Calculated properties

Calculations on thermal ALD of Co on Co(0001) from Co(tmeda)Cl2, then O2, then NH3 (doses: 10 Pa for 2 s then 100 Pa for 10 s then 100 Pa for 10 s, with 5 s purges, tmeda: tetramethylethylenediamine) with a mean-field microkinetic model on optB88-vdW//rev-vdW-DF2 (worse than guessing on published processes) (remark: this model missed its lab check; depends on steps whose barriers are unknown; the model has no sink for the precursor's carbon, so any that stays limits growth; no growth of Co; that may be false, as this functional puts deposition too far uphill) yield a net Co growth per cycle at 400 °C of 0.065 atoms/nm². Calculations on Co(iPr-AMD)2/SiH2I2 thermal ALD of CoSi2 on Si-terminated CoSi2(111) (doses: 10 Pa for 2 s then 100 Pa for 10 s, with 5 s purges, iPr-amd: N,N'-diisopropylacetamidinate) with a mean-field microkinetic model on r2SCAN+rVV10//rev-vdW-DF2 (worse than guessing on published processes) (remark: this model missed its lab check; growth from the precursor alone may be false; the precursor already loosens a ligand as it lands; the model has no sink for the precursor's carbon, so any that stays limits growth; the precursor may be bound too weakly, as this method favours another spin; saturation is unsure, as dense layers rebuild the surface; self-limited growth, with solid C favoured; not yet steady) yield a net Co growth per cycle at 400 °C of 0.64 atoms/nm².